RPBE-D3//r2SCAN+rVV10 gives OH/a-Al$_2$O$_3$ (7.2 F nm⁻²) (associative (non-dissociative) adsorption at 0.90 nm⁻²) (remark: not checked against measurements; one small patch, and a learned potential made the glass; the surface is metastable, as it has a lower form) an adsorption energy E$_{ads}$ (negative = exothermic) of -1.74 eV.
r2SCAN+rVV10 gives one Sn atom on free-standing graphene with a 21.8° tilt boundary of pentagons and heptagons (where it lands) (remark: the spin state depends on the k-mesh) a Hirshfeld moment on Sn of 0.94 Bohr magnetons and a spin moment of the whole cell (N↑ − N↓) of 1.92 Bohr magnetons.